Simulation summary

compound & space group & functional & calculated band gap [eV] \\
\hline
ZnLi$_2$Ge & F-43m & HSE06 & 0.4 \\